Calculated properties

At the DFT-r2SCAN level, diffusion of the interstitial H along the Σ13 (510)[001] symmetric tilt grain boundary in diamond-cubic Si (with charge 0) (remark: not checked against measurements) shows a migration energy along [001] of 0.70 eV, a migration energy along [1-50] of 0.65 eV, a lowest-direction migration energy relative to bulk of 0.26 eV and a migration barrier in the easiest direction minus the bulk's, plus the segregation energy of -0.48 eV.

According to r²SCAN+rVV10, an unsupported (110) nanosheet of 10 cation layers taken from cubic rock-salt MgO (Fm-3m) (2×2 cell, with 2 × (O replaced by 2 F) on each face per 50 Å² cell) (remark: not checked against measurements) has an effective coordination number (ECoN) of cation layer 1, counted from the surface (average of the two surfaces) of 4.3, an effective coordination number (ECoN) of cation layer 2, counted from the surface (average of the two surfaces) of 5.9, an effective coordination number (ECoN) of cation layer 3, counted from the surface (average of the two surfaces) of 5.9, an effective coordination number (ECoN) of cation layer 4, counted from the surface (average of the two surfaces) of 6.0 and an effective coordination number (ECoN) of cation layer 5, counted from the surface (average of the two surfaces) of 6.0.

According to DFT-r2SCAN, a Ga atom (bonded to 4 O; 3.63 Å from the defect) at interstitial H (charge -1; as H on metal; nearest metals Ga at 1.5 Å, Ga at 2.5 Å, Zn at 2.8 Å, Ga at 3.3 Å and Ga at 3.4 Å) in amorphous InGaZnO4 of low density (5.53 g/cm³) (remark: such values missed their lab check; a learned potential made the glass; usually not the lowest form at this charge; includes a lasting rearrangement of the glass) has a ⁷¹Ga quadrupole coupling constant (C_Q) of 8.0 MHz and a quadrupolar asymmetry parameter η_Q of 0.61.

According to DFT-r2SCAN, self-trapped holes (a peroxide at charge +2) in amorphous In2O3 (on atoms within a few Å of an O site at the top of the valence band, originally bonded to In at 2.06 Å, In at 2.15 Å, In at 2.17 Å) (remark: a learned potential made the glass; not checked against measurements, and a related check on crystals missed; one site in one model) has a (2+/0) level's depth below the conduction band minimum of 0.82 eV and a (2+/0) level relative to the valence band maximum of 0.18 eV.

At the DFT-r2SCAN level, a H_i-O_i pair in monoclinic hafnium dioxide (charge -1, C1 symmetry, local vibrational mode: the 3rd highest of 3, a bend or wag of H across its bond to O) (remark: may lie within the host's longitudinal optical band) shows a harmonic wavenumber of 856 cm⁻¹ and a harmonic vibrational frequency with ¹⁸O substituted for ¹⁶O at the defect O atom of 851 cm⁻¹.

According to DFT-HSE06, N occupying the oxygen site in amorphous 1:2:1 In-Ga-Zn oxide (on O site, pre-defect bond distances to Ga/Zn/In = 1.84/1.92/2.10 Å) (remark: a learned potential made the glass; not checked against measurements, and a related check on crystals missed; a single hole may be bound too weakly; one site in one model; includes a lasting rearrangement of the glass) has a (0/1-) level's depth below the conduction band minimum of 0.55 eV and a (0/1-) level relative to the valence band maximum of 2.26 eV.

At the DFT-r2SCAN level, S on As's site at the Ga core of the perfect 60° dislocation in cubic gallium(III) arsenide in F-43m, cubic (Burgers vector 1/2⟨110⟩, line along ⟨110⟩, glide plane (111), core structure: glide set, with a 5/7 ring and a single period, one defect per 16.0 Å of line) shows a distance between S and its closest neighboring atom at the core, charge +1 of 2.39 Å, a net atomic charge of S at the dislocation core from Löwdin population analysis, charge state +1 of -0.09 e, a distance from the dislocation core center to the most stable site, q = +1 of 4.2 Å and an excess Voronoi volume of its most stable site in the clean dislocation core, for charge state +1 of -4.8 %.

According to PBE0-D3(BJ)//ωB97X-D3(BJ), the gas-phase dissociative electron attachment e⁻ + HfCl3(OSiMe3) → HfCl2(OSiMe3)⁻ + Cl (remark: not checked against measurements) has a thermodynamic threshold (T = 0 K) of 4.35 eV.

According to CCSD(T)//ωB97X-D3(BJ), gaseous W(OH)3 (name: trihydroxotungsten) (remark: not checked against measurements; a ground state's spin is unsure) has a vertical IE of 7.67 eV, an AIE of 6.30 eV, an electron affinity (vertical) of 0.79 eV and an adiabatic electron affinity of 0.98 eV.

According to r²SCAN+rVV10, one Na atom on free-standing monolayer 1H-MoS2 with one S vacancy in the upper face, at 2% biaxial tension (where it lands from below) (remark: this method missed its lab check) has a height relative to the layer mid-plane (negative below) of -3.52 Å.

At the HSE06 on r²SCAN geometries level, an O atom (bonded to 1 In, 2 Ga and 1 Zn; 2.56 Å from the defect) at an O vacancy (charge 0; the missing O was bonded to 1 In and 2 Ga; nearest metals Ga at 1.4 Å, Ga at 1.7 Å, In at 2.3 Å, Ga at 3.5 Å and Zn at 3.6 Å) in amorphous In-Ga-Zn-O (In:Ga:Zn = 2:3:1) (remark: such values missed their lab check; a learned potential made the glass) shows a nuclear quadrupole coupling constant C_Q of ¹⁷O of 2.87 MHz.

According to ωB97X-D3(BJ), the reactant complex (RC) for the ligand-exchange reaction AlCl3 + Si2H6 → AlHCl2 + SiH3SiH2Cl in the gas phase (singlet state) has a Si–Cl separation for the bond created by the reaction of 3.44 Å and a silicon-chlorine bond order from Mayer analysis for the bond that the reaction forms of 0.03.

At the DFT-r2SCAN level, a N_S-Ta_Mo pair in 2H-molybdenum(IV) sulfide in P63/mmc, hexagonal (2H polytype, at the measured lattice, charge 0, Cs symmetry, local vibrational mode: the 4th highest of 4, mostly of atoms other than the defect's N, in a phonon gap) shows a squared amplitude of the normalized mass-weighted eigenvector on a Mo atom 2.00 Å from the defect N of 0.19, a squared amplitude of the normalized mass-weighted eigenvector on a Mo atom 1.99 Å from the defect N of 0.18, a squared amplitude of the normalised mass-weighted eigenvector on a nearby Mo atom (highest value among 3 such atoms) of 0.08, a fraction of the mode's kinetic energy on a nearby S atom of 0.07, a squared amplitude of the normalised mass-weighted eigenvector on a nearby Mo atom (2nd largest value among 3 such atoms) of 0.06 and a fraction of the mode's kinetic energy on a nearby Mo atom (3rd largest contribution among 3 such atoms) of 0.06.

According to DFT (LDA), wurtzite AlN with Ca on 16.7% of the cation sites and Hf on 16.7% of the cation sites ((0001) film at +3% biaxial strain, one quasi-random Al32Ca8Hf8N48 cell) (remark: not checked against measurements) has a static relative permittivity ε_r normal to c at constant strain of 10.59 and an ε_33^S (static) of 14.44.

At the a mean-field microkinetic model on rev-vdW-DF2 (worse than guessing on published processes) level, the thermal ALD cycle Ta(CH3)3Cl2 → purge → SiH4 → purge → H2 → purge for TaSi2 on the Si-terminated (10-12) surface of TaSi2 (doses: 10 Pa for 2 s then 100 Pa for 10 s then 100 Pa for 10 s, with 5 s purges) (remark: this model missed its lab check; the model has no sink for the precursor's carbon, so any that stays limits growth; saturation is unsure, as dense layers rebuild the surface; no growth of TaSi2, with solid SiC favoured; that may be false, as this functional puts deposition too far uphill) shows a net Si atom uptake per ALD cycle at 300 °C of 0.19 atoms/nm², a net Ta atom uptake per ALD cycle at 300 °C of 0.096 atoms/nm², a net Si atom uptake per ALD cycle at 400 °C of 0.11 atoms/nm² and a net Ta atom uptake per ALD cycle at 400 °C of 0.056 atoms/nm².

According to DFT (LDA), La-doped anatase TiO2 with 1 La on the Ti sublattice and 1 H at interstitial sites per 16 f.u. (lowest-energy config. found, stress = 0, SG Pm, ideal anatase axes a ≤ b) (remark: not checked against measurements; includes local shifts around the defects) has an average polar shift of Ti in the a direction of 0.007 Å, an average b-axis polar displacement of titanium atoms of 0.000 Å, a mean polar off-centring of titanium along the c axis of 0.023 Å and an ionic polarisation (point-charge model, formal valences) of 5.5 μC/cm².

At the HSE06 on r²SCAN geometries level, an O atom (bonded to 1 Ga and 2 Zn at 1.81 to 1.99 Å) in a-Ga-Zn-O (cation ratio Ga:Zn = 1:1) (defect-free quenched configuration #2) (remark: such values missed their lab check; a learned potential made the glass) shows a nuclear quadrupole coupling constant C_Q of ¹⁷O of 5.03 MHz.

According to DFT-r2SCAN, a Ga atom (bonded to 4 O; 2.39 Å from the defect) at interstitial H (charge -1; as a hydroxyl; nearest metals Ga at 2.4 Å, In at 2.6 Å, Zn at 2.9 Å, Ga at 3.1 Å and Ga at 3.3 Å) in amorphous In-Ga-Zn oxide (In:Ga:Zn = 1:1:2) (remark: such values missed their lab check; a learned potential made the glass; metals trap two of the electrons, and in HSE06 such forms are almost never as stable as charge +1; includes a lasting rearrangement of the glass; the sign means little, as η is near 1) has a ⁷¹Ga quadrupole coupling constant (C_Q) of 19.1 MHz and a quadrupolar asymmetry parameter η_Q of 0.93.

According to r²SCAN-D4/SMD//B3LYP-D4, CH3COOH + SiF2(OH)(OSiH3) → SiF2(OH)(OC(O)(CH3)) + SiH3(OH) in water (pure water as a continuum only, non-dissociated solutes at 1 mol/L) (remark: checked against only a few measurements) has a ΔG at 25 °C of 34.0 kJ mol⁻¹.

At the transition-state theory on HSE06-D3(BJ)//r²SCAN+rVV10 level, the reaction C7H18NO2Si* + H* → C3H9N + C4H10O2Si* at a full inhibitor layer of (3-aminopropyl)triethoxysilane (bound by APTES + H* → SiC7H18NO2* + C2H6O; 1.4 per nm²) on a-SiO2 (4.1 OH/nm²) (1.45 nm² surface unit cell) (remark: r2SCAN+rVV10 missed its lab check on layers' densities and losses; a higher saddle may lie on the way; one patch of a glass that a learned potential made; the saddle covers only part of the step; the slab has a lower form) shows an Arrhenius activation energy of the forward reaction at 250 °C of 2.49 eV, a lg(k_forward/s⁻¹) at 250 °C of -9.9 and a log10 of the back-reaction rate constant in s⁻¹ at 250 °C of -5.9.

At the rev-vdW-DF2 level, one copper atom incorporated on the nickel sublattice of NiSi at 1.7 Å below the Ni/Si-terminated (111) face (axes chosen so that b < a < c) shows a vertical offset of Cu above the highest atoms of the clean substrate of -1.68 Å, a displacement Δr of Cu from its nominal lattice site of 0.05 Å, a d_min(Cu–Si) of 2.31 Å, a d_min(Cu–Ni) of 2.64 Å, a Cu Bader charge of -0.26 e and a largest atomic displacement in the host lattice of 0.15 Å.

At the HSE06 (relaxed in HSE06) + transition-state theory with r²SCAN prefactors level, H_i defect in amorphous In-Ga-Zn oxide, cation ratio In:Ga:Zn = 1:3:6 (structure 5, 154 atoms per cell) (remark: a learned potential made the glass; the activation energy is too high, to judge by measurements) shows a log₁₀ D_q (cm² s⁻¹), q = +1, at 100 °C of -17.3, a log₁₀ D_q (cm² s⁻¹), q = +1, at 200 °C of -14.2, a log₁₀ D_q (cm² s⁻¹), q = +1, at 300 °C of -12.1 and a log₁₀ D_q (cm² s⁻¹), q = +1, at 400 °C of -10.6.

At the DFT-r2SCAN level, an additional H atom in a-Ta2N (in one cell, at the highest saddle of the easiest endless path, with nearby atoms Ta 2.04, Ta 2.05, N 2.09, N 2.14, Ta 2.22, Ta 2.27, Ta 2.46 Å away) (remark: a learned potential made the glass) shows an imaginary vibrational frequency of H in the fixed host (lowest of three modes) of 711 cm⁻¹, a partial-Hessian vibrational frequency (only the H atom displaced, middle of three modes) of 838 cm⁻¹ and a hydrogen vibrational wavenumber in the fixed host (highest of three modes) of 1318 cm⁻¹.

According to r²SCAN+rVV10, a shorted capacitor of wurtzite Al0.67Sc0.33N (0001) between Pt(111) electrodes (8 cation planes thick, ordered alloy with zigzag chains of the rarer cation, fcc Pt strained to fit the film, single domain, with 1 N added for each outermost cation at its top interface, polarized away from the top interface, at the interface that the polarization points away from) (remark: not checked against measurements; an interface reacted) has an areal density of N-N bonds of 7.2 per nm², a shortest length of N-N bonds of 1.18 Å and a mean length of N-N bonds of 1.19 Å.

According to DFT-HSE06, N on O's site in amorphous Ga-Zn oxide (Ga:Zn = 2:1) (at an O site originally bonded to Ga at 1.85 Å, Ga at 2.03 Å, Zn at 2.12 Å, Zn at 2.15 Å) (remark: a learned potential made the glass; not checked against measurements, and a related check on crystals missed; a single hole may be bound too weakly; one site in one model; includes a lasting rearrangement of the glass) has a (1+/0) level's depth below the conduction band minimum of 1.01 eV and a (1+/0) level relative to the valence band maximum of 1.83 eV.

According to harmonic transition-state theory on optB88-vdW//rev-vdW-DF2, dissociation of adsorbed CH2NH2 into CH2NH* and H* on Al-terminated Al3Ti(110) (remark: the same calculation in rev-vdW-DF2 missed its lab check on barriers) has a log10 of the forward rate coefficient in s⁻¹ at 200 °C of 3.7, a log10 of the forward rate coefficient in s⁻¹ at 300 °C of 5.3, a log10 of the forward rate coefficient in s⁻¹ at 400 °C of 6.4 and a log10 k_b (s⁻¹ per site, unit coverages) at 300 °C of 5.3.

At the a mean-field microkinetic model on RPBE//rev-vdW-DF2 (worse than guessing on published processes) level, thermal atomic layer deposition of TiAl on Al-terminated γ-TiAl(110) using Ti(CH3CH(CH3)O)4 followed by Al(CH3)2Cl and then H2 (doses: 10 Pa for 2 s then 100 Pa for 10 s then 100 Pa for 10 s, with 5 s purges) (remark: this model missed its lab check; the model has no sink for the precursor's carbon, so any that stays limits growth; some by-products' volatility is assumed; saturation is unsure, as dense layers rebuild the surface; no growth of TiAl, with solid TiC favoured; that may be false, as this functional puts deposition too far uphill; not yet steady) shows a net Al atom uptake per ALD cycle at 200 °C of 0.013 atoms/nm² and a net Ti atom uptake per ALD cycle at 200 °C of 0.00 atoms/nm².

According to rev-vdW-DF2, ring-closed CH2CH2CH2CH2CH adsorbed on the aluminum-terminated (110) face of Al3Ta has a d_min(C–Al), adsorbate C to surface Al of 2.04 Å and a longest carbon-carbon bond length in the adsorbate of 1.55 Å.

At the r²SCAN-D4/SMD//B3LYP-D4 level, H3O⁺-mediated Ge–O bond hydrolysis in Ge(OH)2F–OGe(OH)3 (GeO2 cluster model) in aqueous solution (microsolvated by 3 extra waters, 1 mol/L etchant, associative route) (remark: this method missed its lab check; in ωB97M-V/SMD it lies below a neighboring minimum, so is no barrier from that side; probably too high, as the hydronium must stay beside the bond) shows a G(TS3, H transfer) − G(isolated reactants) at 25 °C of 23.4 kJ mol⁻¹.

At the harmonic transition-state theory on rev-vdW-DF2 level, the bond scission step Si(CH3)3(OC(CH3)(CHC(CH3)(O)))(ad) → Si(CH3)2(OC(CH3)(CHC(CH3)(O)))(ad) + CH3(ad) at the (110) face of Mo (remark: this method missed its lab check on barriers; it probably has a faster way to split; only an estimate, as no saddle converged) shows a log10 of the forward rate coefficient in s⁻¹ at 200 °C of 8.9, a log10 of the forward rate coefficient in s⁻¹ at 300 °C of 9.4, a log10 of the forward rate coefficient in s⁻¹ at 400 °C of 9.8, a log10 k_b (s⁻¹ per site, unit coverages) at 300 °C of 2.9 and a reactive sticking coefficient at 300 °C (log10) of 0.0.

According to r²SCAN-D4/SMD//B3LYP-D4 with no outer waters, the aqueous conversion of [Cd(NO3)(OH)(H2O)4] (distorted octahedral, singlet, ligand bound by 1 O) to [Cd(NO3)(OH)(H2O)3] (octahedral, singlet, ligand bound by 2 O) (balanced by liquid water; ligand, in any protonation state: nitrate) (remark: not checked against measurements) has a ΔG⦵ at 25 °C of -11.3 kJ mol⁻¹.

At the rev-vdW-DF2 level, a bilayer of α-In2Se3-type Ga2S3 (fourfold side down) on α-In2Se3-type Ga2S3 (fourfold side up) sliding from AcBbA BaAcB to AcBbA CbBaC stacking (bottom-up stacking notation, uppercase anions) (remark: not checked against measurements; sensitive to the choice of valence shells) shows an interlayer binding energy (in AcBbA CbBaC stacking) of 16.02 meV/Å² and a peak interlayer shear stress (out of AcBbA CbBaC stacking) of 327 MPa.